First-principles data

crystal & case & method & remark & lowest-energy removal cost among the sites examined, any ligands taken off the surface [eV] \\
\hline
H-terminated Si(110) (one H per top Si atom) with 7.2 H per nm² replaced by Br & removal of one surface atom as SiBr2(g), 1.25 nm² cell & rev-vdW-DF2//r²SCAN+rVV10 & not checked against measurements; a rebuilt layer, which a real surface needn't reach; an upper bound & 3.97 \\